Calculated properties

Q: What does DFT (PBE) give for V₃Co (#223) (-0.8% (001) biaxial strain) (remark: doubtful)?
A: The D(E) averaged from about 0.2 eV below to about 0.2 eV above E_F is 0.759 states/eV per atom.

Task: estimate the DFT-LDA result for V₂S₅ (#65) (pressurized to 0.5 GPa) (remark: doubtful).
Answer: D(E) averaged from about 0.2 eV below to about 0.2 eV above E_F 0.727 states/eV per atom and spin polarisation near the Fermi level 0.88 %

Q: What does DFT (PBE) give for PbSi₂Ge₃ (#156) (+2.25% (0001) biaxial strain)?
A: The D(E) averaged from about 0.2 eV below to about 0.2 eV above E_F is 0.129 states/eV per atom, the strain energy is 8.751 meV atom⁻¹ and the average in-plane stress (tensile positive) is 2.390 GPa.

Task: estimate the DFT (PBEsol) result for InAlPSb (R3m).
Answer: D(E) averaged from about 0.2 eV below to about 0.2 eV above E_F 0.079 states/eV per atom

Task: estimate the DFT (PBE) result for NbWO₄ (#65) (pressurized to 2 GPa).
Answer: D(E) averaged from about 0.2 eV below to about 0.2 eV above E_F 0.491 states/eV per atom

Q: What does DFT-LDA give for CaHg₂Sb₂ (#139) (remark: doubtful: it relaxed to a cell whose proportions differ from the given one's by over 8%)?
A: The D(E) averaged from about 0.2 eV below to about 0.2 eV above E_F is 0.490 states/eV per atom.

Q: What does DFT (PBE) give for CoFe (#187) (-1% uniaxial deformation along [0001]) (remark: doubtful)?
A: The D(E) averaged from about 0.2 eV below to about 0.2 eV above E_F is 1.840 states/eV per atom, the average electron speed at the Fermi level is 2.410 10⁵ m/s, the strain energy is 1.513 meV atom⁻¹ and the σ_uniaxial (tensile > 0) is -4.781 GPa.

Task: estimate the AM05 result for ZrNiSi₂ (#31) (-0.5% (010) biaxial strain).
Answer: D(E) averaged from about 0.2 eV below to about 0.2 eV above E_F 0.297 states/eV per atom

Q: What does DFT (PBEsol) give for β-SrSi₂ (+1.5% (110) biaxial strain)?
A: The D(E) averaged from about 0.2 eV below to about 0.2 eV above E_F is 0.320 states/eV per atom.

Task: estimate the MS2 result for cubic perovskite BaFeO₃.
Answer: D(E) averaged from about 0.2 eV below to about 0.2 eV above E_F 0.224 states/eV per atom, spin polarisation near the Fermi level -18.83 % and maximum spin magnetic moment on a single atom 3.013 μ_B

Task: estimate the r2SCAN meta-GGA result for TiNb₃Ru₄ (#123) (-2.4% (001) biaxial strain).
Answer: D(E) averaged from about 0.2 eV below to about 0.2 eV above E_F 1.043 states/eV per atom

Task: estimate the DFT-LDA result for a two-dimensional crystal of PbGeAs₂ (lattice parameters set to PbSiAs₂ values).
Answer: D(E) averaged from about 0.2 eV below to about 0.2 eV above E_F 0.201 states/eV per atom

Q: What does r²SCAN+rVV10 give for ordered FeS₀.₅Se₀.₅ (#187)?
A: The D(E) averaged from about 0.2 eV below to about 0.2 eV above E_F is 0.864 states/eV per atom.

Task: estimate the DFT (PBE) result for PtNiSi (#216).
Answer: D(E) averaged from about 0.2 eV below to about 0.2 eV above E_F 0.596 states/eV per atom and average electron speed at the Fermi level 6.774 10⁵ m/s

Task: estimate the DFT-LDA result for Pb₂RuTaO₆ (#123) (+2% uniaxial deformation along [001]).
Answer: D(E) averaged from about 0.2 eV below to about 0.2 eV above E_F 0.355 states/eV per atom, spin polarisation near the Fermi level -22.27 % and maximum spin magnetic moment on a single atom 0.576 μ_B

Task: estimate the DFT-LDA result for Ni₂AsBr (#187) (pressurized to 10 GPa).
Answer: D(E) averaged from about 0.2 eV below to about 0.2 eV above E_F 0.536 states/eV per atom and average electron speed at the Fermi level 4.168 10⁵ m/s